Computed values

Q: What does r2SCAN ΔSCF on r2SCAN+rVV10 geometries give for a C atom (in a molecule with no bond to the surface; bonded to H and 2 C; one of 2 alike) of intact adsorbed pyrrole on α-cristobalite SiO2(101) with 4.9 single silanols per nm² (coverage 0.61 per nm²) (remark: not checked against measurements)?
A: The core-level C 1s binding-energy shift (relative to C bonded to H and 2 C in gaseous pyrrole) is 0.00 eV, the initial-state part of the C 1s shift (relative to C bonded to H and 2 C in gaseous pyrrole) is 0.70 eV and the final-state (screening) part of the C 1s shift (relative to C bonded to H and 2 C in gaseous pyrrole) is -0.70 eV.